Simulation summary

crystal; system; method; remark; charge state with minimum formation energy at the GaN VBM [e]; stable charge state for the Fermi level at the GaN conduction band minimum [e]
N3≡Ga• + SH near the polar-face Si3N4/GaN interface; 0.6 Å into the GaN from interface 1, the Ga face, (0001), of GaN against Si3N4; r2SCAN; "one site in one model; shallow levels aren't counted; a lower structure may be missing; the passivant also bonds to other atoms; a nearby site is lower; a lower state of another sort isn't counted; its depth differs with its charge"; 2; 0.00